Calculated properties

C2 N2 Nb1 Ti3 [R3m] was studied in vdW-DF3-opt1, where its density of states within about 0.2 eV of the Fermi level equals 0.376 states/eV per atom.
The (010) surface of Sc3In2Se6 [C2/m] (5.8 Å film) was studied in DFT-r2SCAN, where its density of states within about 0.2 eV of the Fermi level equals 0.763 states/eV per atom.
Within DFT-PBEsol, a (100) slab of Ge1 Hf1 Ir1 [Pnma] (t_film = 6.5 Å) is found to have a density of states within about 0.2 eV of the Fermi level of 0.666 states/eV per atom.
Within rVV10, an atomically thin sheet of S1 Se3 Sn1 Ta1 [Pm] (2 ML) is found to have a density of states within about 0.2 eV of the Fermi level of 0.383 states/eV per atom.
Within DFT-HSE06, the (001) surface of Pt2Ni [I4/mmm] (16.5 Å film) is found to have a density of states within about 0.2 eV of the Fermi level of 0.365 states/eV per atom, a spin polarisation near the Fermi level of -21.77 % and a largest spin moment on one atom of 1.359 μB.
The (001) surface of LaCuIn2 [Cmcm] (10.9 Å film) was studied in r²SCAN+SOC, where its density of states within about 0.2 eV of the Fermi level equals 0.607 states/eV per atom.
A (100) slab of Cu1 La2 Pd2 [Immm] (t_film = 4.5 Å) was studied in DFT-HSE06 (remark: doubtful), where its density of states within about 0.2 eV of the Fermi level equals 0.642 states/eV per atom.
La2 S2 Sc1 Te2 [I4/mmm] was studied in OFR2, where its density of states within about 0.2 eV of the Fermi level equals 0.703 states/eV per atom.